Q: What does HSE12s give for tetragonal VGaRu$_2$ (P4/mmm)?
A: The elastic Debye temperature θ$_D$ is 534.7 K.